First-principles data

HSE06 + spin-orbit coupling run on indium phosphide/In0.5Al0.25Ga0.25As0.625P0.375 on a (001) InAs0.25P0.75 substrate finished: conduction band offset ΔE_c (positive if lower in InP) = 0.0674 eV, valence band offset ΔE_v (positive if lower in In0.5Al0.25Ga0.25As0.625P0.375) = -0.211 eV, theoretical band gap E_g of InP = 1.30 eV, theoretical band gap E_g of In0.5Al0.25Ga0.25As0.625P0.375 = 1.15 eV
r2SCAN+rVV10 run on tetragonal praseodymium oxytelluride (103)/tetragonal barium titanate (210) finished: W_sep = 1.74 J/m², shortest distance across the interface = 1.95 Å, interface dipole = 0.134 eV